DFT (PBE) gives a two-dimensional structure of GeBi2STe3 (uniaxial strain of +1.5% in the sheet plane, transverse to the shortest primitive vector) a strain energy per atom of 1.164 meV/atom and a 2D uniaxial stress σ (positive in tension) of 1.097 N/m.
DFT (PBE) predicts that AlVO4 (P-421m) has an electron effective mass of 1.66 m_0.